Simulation summary

PBEsol + SOC predicts that Sc2Ir5P2 [P4/mmm] has a high-energy cut-off of the phonon spectrum of 64 meV.
DFT (r2SCAN) predicts that MgV4S8 [F-43m] (at 300 K) has a frequency at 50% cumulative lattice thermal conductivity of 57 cm^-1 and a frequency at 90% cumulative lattice thermal conductivity of 101 cm^-1.